First-principles data

* gas-phase ligand exchange Ni(tmeda)Cl2 + SiH2I2 → Ni(tmeda)ClI + SiH2ClI, tmeda: tetramethylethylenediamine: ωB97M-V//ωB97X-D3(BJ) Eckart tunneling correction factor for the highest transition state at 100 °C 1, Eckart tunneling correction factor for the highest transition state at 200 °C 1, Eckart tunneling correction factor for the highest transition state at 300 °C 1, Eckart tunneling correction factor for the highest transition state at 400 °C 1
* the gas-phase protolysis BCl2CH3 + HCl → BCl3 + CH4: ωB97M-V//ωB97X-D3(BJ) Eckart tunneling correction factor for the highest transition state at 100 °C 2.4, Eckart tunneling correction factor for the highest transition state at 200 °C 1.7, Eckart tunneling correction factor for the highest transition state at 300 °C 1.4, Eckart tunneling correction factor for the highest transition state at 400 °C 1.3
* gas-phase reaction Ta(CH3)(NH2)2Cl2 + NH3 → Ta(NH2)3Cl2 + CH4: ωB97M-V//ωB97X-D3(BJ) Eckart tunneling correction factor for the highest transition state at 100 °C 4.3, Eckart tunneling correction factor for the highest transition state at 200 °C 2.3, Eckart tunneling correction factor for the highest transition state at 300 °C 1.8, Eckart tunneling correction factor for the highest transition state at 400 °C 1.5
* metathesis reaction SiBr4 + AlI3 → SiBr3I + AlBrI2 in the gas phase: ωB97M-V//ωB97X-D3(BJ) Eckart tunneling correction factor for the highest transition state at 100 °C 1, Eckart tunneling correction factor for the highest transition state at 200 °C 1, Eckart tunneling correction factor for the highest transition state at 300 °C 1, Eckart tunneling correction factor for the highest transition state at 400 °C 1